Compound & Functional & Shortest adatom–Al bond length at the saddle point of the hop with the lowest activation energy [Å] & Δz from the clean surface's topmost atom, at the saddle point of the hop with the lowest activation energy [Å] & Absolute value of the Hirshfeld-projected spin moment on the adatom, easiest-hop TS [μ_B] \\
\hline
a single In adatom on Al(111) & r2SCAN+rVV10 & 2.82 & 2.27 & 0.00 \\